Simulation summary

crystal & system & method & remark & shortest bond length Ti-N [Å] & longest bond length Ti-N [Å] & bond length Ti-N (to the adsorbate) [Å] \\
\hline
bare TiN(100) & surface Ti atom (bonded to 5 N, and to N of the adsorbate; 0.2 Å above the adsorbate-free surface's top heavy atom) beside the adsorbed product of the step SiMe3(NHSiMe3) → SiMe3* + NHSiMe3*, coverage 0.86 per nm² & r²SCAN+rVV10 & the program warned about the relaxation's electronic state; the product may have lower forms & 2.11 & 2.28 & 1.98 \\